First-principles data

ordered HgSe0.5S0.5 (P-4m2, tetragonal), -2.4% (100) biaxial strain; rSCAN; E(ε) − E(0) 7.641 meV per atom; average in-plane stress (σxx + σyy)/2 (tensile > 0) -1.786 GPa
CsHgSbSe3 (Cmc21), +1% biaxial strain in the (100) plane; PET-OMat-S (machine-learned potential); E(ε) − E(0) 0.539 meV per atom; average in-plane stress (σxx + σyy)/2 (tensile > 0) 0.253 GPa
ordered Ge0.5Si2.5N4 (Pm, monoclinic), -1.6% (001) biaxial strain; PBEsol (remark: doubtful); E(ε) − E(0) 7.775 meV per atom
RuCo2NiSi8 (R3m, rhombohedral), uniaxial [0001] strain of -3%, laterally clamped; MACE-MPA-0 (machine-learned potential); E(ε) − E(0) 10.73 meV per atom; uniaxial tensile stress (negative in compression) -8.713 GPa
Fe2Co3Ni3 (P-4m2, tetragonal), -3% (001) biaxial strain; PET-OMat-S (machine-learned potential); E(ε) − E(0) 13.02 meV per atom; average in-plane stress (σxx + σyy)/2 (tensile > 0) -6.699 GPa
GdRu2Ge2 (I4/mmm, tetragonal), +1% (001) biaxial strain; SevenNet-0 (machine-learned potential); E(ε) − E(0) 2.205 meV per atom; average in-plane stress (σxx + σyy)/2 (tensile > 0) 1.896 GPa
hexagonal La2O3 (P-3m1), +2.25% shear strain between [1-100] and [11-20]; PET-OMAD-S (machine-learned potential); E(ε) − E(0) 3.328 meV per atom; shear stress τ 2.857 GPa
B1 LaP, +1.2% (001) biaxial strain; r2SCAN; E(ε) − E(0) 4.314 meV per atom; average in-plane stress (σxx + σyy)/2 (tensile > 0) 2.095 GPa
PtNiAl2 (P2_1, monoclinic), +1.6% (010) biaxial strain; PBE; E(ε) − E(0) 6.287 meV per atom; average in-plane stress (σxx + σyy)/2 (tensile > 0) 4.475 GPa
InGa6AlN8 (Pm, monoclinic), -0.5% (010) biaxial strain; PET-OMat-S (machine-learned potential); E(ε) − E(0) 0.676 meV per atom; average in-plane stress (σxx + σyy)/2 (tensile > 0) -1.762 GPa
InGa5As6 (P3m1, trigonal), uniaxially strained by -1% along [0001]; r2SCAN; E(ε) − E(0) 1.113 meV per atom; uniaxial tensile stress (negative in compression) -1.506 GPa
YSc2InN4 (P2/m, monoclinic), [100], [010] shear strain component = +1.5%; PET-OMat-S (machine-learned potential); E(ε) − E(0) 1.057 meV per atom; shear stress τ 1.753 GPa